Computed values

With r²SCAN ΔSCF on r²SCAN+rVV10 geometries, we obtain for a surface Ta atom (bonded to 5 N, and to Si of the adsorbate; 0.5 Å below the adsorbate-free surface's top heavy atom) beside intact adsorbed SiF4 on bare, distorted (100) surface of cubic TaN (coverage 0.65 per nm²) (remark: its lab check passed, but had no case like this; the thin slab distorts; the surface is metastable, as it has a lower form; partly dissociated, with a bond stretched by over 18%; the slab is probably too thin, so it may be 0.4 eV off) a Ta 4f7/2 CLS relative to the substrate component of -0.26 eV, a Ta 4f7/2 CLS in the initial-state approximation, relative to the substrate peak of -0.35 eV and a ΔBE_final(Ta 4f7/2) vs. substrate peak of 0.09 eV.